First-principles data

We ran r²SCAN on B<sub>3</sub>Ca<sub>5</sub>N<sub>6</sub> [#229] and found that its perceptual lightness L* is 36, its a* coordinate in CIELAB color space is 4, its CIELAB b* is -7 and its colour coordinate C* (CIELAB) is 8.

We ran r²SCAN on BaGaPdSn [#160] and found that its perceptual lightness L* is 72, its a* coordinate in CIELAB color space is 10, its CIELAB b* is 9 and its colour coordinate C* (CIELAB) is 13.

We ran r²SCAN on GaGe<sub>4</sub>La<sub>2</sub>Ni<sub>3</sub> [#115] and found that its perceptual lightness L* is 74, its a* coordinate in CIELAB color space is 1, its CIELAB b* is 2 and its colour coordinate C* (CIELAB) is 2.

When NbNiZn [#194] is calculated with r²SCAN, the perceptual lightness L* is 84, the a* coordinate in CIELAB color space is -1, the CIELAB b* is 2 and the colour coordinate C* (CIELAB) is 2.

When ScNi5Zn7 [Imm2] is calculated with r²SCAN, the perceptual lightness L* is 81, the a* coordinate in CIELAB color space is 2, the CIELAB b* is 3 and the colour coordinate C* (CIELAB) is 4.

We ran r²SCAN on B<sub>5</sub>Y<sub>2</sub> [#15] and found that its perceptual lightness L* is 72, its a* coordinate in CIELAB color space is -3, its CIELAB b* is 2 and its colour coordinate C* (CIELAB) is 3.

We ran r²SCAN on BNbV [#139] and found that its perceptual lightness L* is 79, its a* coordinate in CIELAB color space is -1, its CIELAB b* is 4 and its colour coordinate C* (CIELAB) is 4.

We ran r²SCAN on Pd2CuAu6 [C2/m] and found that its perceptual lightness L* is 83, its a* coordinate in CIELAB color space is 1, its CIELAB b* is 7 and its colour coordinate C* (CIELAB) is 7.

We ran r²SCAN on Hf<sub>2</sub>MgTi [#123] and found that its perceptual lightness L* is 82, its a* coordinate in CIELAB color space is 0.00, its CIELAB b* is 2 and its colour coordinate C* (CIELAB) is 2.

We ran r²SCAN on PS<sub>4</sub>Si<sub>3</sub>Y<sub>8</sub> [#166] and found that its perceptual lightness L* is 65, its a* coordinate in CIELAB color space is 2, its CIELAB b* is 4 and its colour coordinate C* (CIELAB) is 5.

When O<sub>6</sub>Re<sub>2</sub>Sc [#14] is calculated with r²SCAN, the perceptual lightness L* is 55, the a* coordinate in CIELAB color space is 26, the CIELAB b* is 16 and the colour coordinate C* (CIELAB) is 30.

When YZr3C2S2 [P3m1] is calculated with r²SCAN, the perceptual lightness L* is 67, the a* coordinate in CIELAB color space is 3, the CIELAB b* is -1 and the colour coordinate C* (CIELAB) is 3.